r2SCAN (CP2K, on a learned potential's structure, mesh ang: 28, transmission mesh ang: 130) predicts that a Σ7(123) grain boundary in Mo with O in hole 1 and O in hole 3 has a specific resistance γR of 1.493 fΩ m².